Simulation summary

Within r²SCAN+U, rubidium cobalt fluoride (RbCo₂F₆) (C2/m) is found to have a total magnetic moment per atom of 0.00 Bohr magnetons per atom.
copper(I) tetrabromoaluminate (P4̄2c) was studied in r²SCAN+rVV10, where its electron DOS mass m_de equals 0.32 m₀, its effective DOS N_c (T = 300 K) equals 4.6e+18 per cm³, its splitting between the lowest and second-lowest conduction bands equals 1.15 eV, its hole effective mass m_h* equals 5.0 m₀, its valence band DOS mass equals 3.8 m₀ and its N_v at 300 K equals 1.9e+20 per cm³.
Within r2SCAN, intermetallic Hf₂RuAl₃ (P6₃/mmc) is found to have a C11 of 267 GPa, a C12 of 95.1 GPa, a C13 of 93.5 GPa, a C33 of 299 GPa and a C44 of 121 GPa.
Within r²SCAN+rVV10, rubidium cadmium tin chloride (Rb₂CdSnCl₆) (R3̄) is found to have a formation energy from the elements of -1.73 eV per atom.
lutetium iron germanide (LuFe₆Ge₆) (P6/mmm) was studied in r2SCAN, where its EFG tensor eigenvalue V_zz for Lu equals -2.05 ×10²¹ V/m², its asymmetry parameter η of the Lu EFG tensor equals 0.00, its magnitude of C_Q(Lu) equals 173 MHz, its highest-frequency Lu NQR line equals 37.1 MHz, its EFG tensor eigenvalue V_zz for Fe equals -3.13 ×10²¹ V/m² and its asymmetry parameter η of the Fe EFG tensor equals 0.87.
zirconium manganese germanide (ZrMnGe) (Pnma) was studied in r2SCAN, where its average Bader charge of Zr equals 1.39 e, its average Bader charge of Mn equals 0.16 e and its average Bader charge of Ge equals -1.55 e.
Within r2SCAN, intermetallic Mg₂Pd₃ (C2/m) is found to have a d_NN(Mg–Pd) of 2.64 Å and a nearest-neighbour Pd–Pd distance of 2.74 Å.
Mg₂SeBr₂ (P3̄m1) was studied in r²SCAN+rVV10, where its conduction-band effective mass parallel to the ab plane equals 0.35 m₀ and its c-axis electron effective mass equals 0.87 m₀.
Within r²SCAN+rVV10, Sr3Mg2Cu2Sb4 (P-3m1) is found to have a per-atom electron population of the occupied Cu(3d) states of 9.9, a Cu 3d-band center vs. VBM (occupied states) of -3.02 eV, a per-atom electron population of the occupied Sb(5s) states of 1.7, a Sb 5s-band center vs. VBM (occupied states) of -9.62 eV, a per-atom electron population of the occupied Sb(5p) states of 4.8 and a Sb 5p-band center vs. VBM (occupied states) of -2.63 eV.
Within r²SCAN+rVV10, intermetallic Tb₅CuBi₃ (P6̄2m) is found to have a V/N of 26.3 Å³ per atom.
Within r2SCAN, TlAsClF₃ (P1̄) is found to have a per-atom electron population of the occupied Tl(6s) states of 2.0, a Tl 6s-band center vs. VBM (occupied states) of -2.45 eV, a per-atom electron population of the occupied Tl(6p) states of 0.5, a Tl 6p-band center vs. VBM (occupied states) of -2.23 eV, a per-atom electron population of the occupied As(4s) states of 1.5 and an As 4s-band center vs. VBM (occupied states) of -7.46 eV.
intermetallic Ca₃Mg₇Sn₄ (C2/m) was studied in r2SCAN, where its reflectance at 450 nm equals 60 %, its reflectance at 550 nm equals 55 %, its reflectance at 633 nm equals 55 % and its reflectance at 650 nm equals 55 %.
Within r²SCAN shifted to the HSE06 gap, KPaGeO₅ (C2/c) is found to have a direct absorption edge (α = 1 μm⁻¹) of 5.70 eV, a calculated energy difference ΔE (absorption onset minus band gap) of 0.39 eV, a direct absorption edge (α = 10 μm⁻¹) of 6.01 eV, a linear absorption coefficient (direct transitions, 589 nm) of 0.00 per μm and a theoretical maximum power conversion efficiency of a 0.5 μm thick solar cell from direct absorption of 0.0 %.
rubidium calcium copper fluoride (RbCaCuF₆) (Imma) was studied in r2SCAN, where its d_NN(Cu–F) equals 1.87 Å, its d_NN(Ca–F) equals 2.20 Å and its d_NN(Rb–F) equals 2.87 Å.
Within r²SCAN+U, lead magnesium iron oxide (PbMgFe₂O₆) (R3) is found to have a calculated direct band gap of 1.78 eV and a calculated electronic band gap E_g with SOC included of 1.56 eV.
Fe3Zn (Cmmm) was studied in r2SCAN, where its C44 equals 28.2 GPa, its C55 equals 108 GPa and its C66 equals 113 GPa.